DFT results

1. monoclinic BiCa2Pd2(100) slab (C2/c), 4.9 Å film: r²SCAN surface energy 0.89 J/m²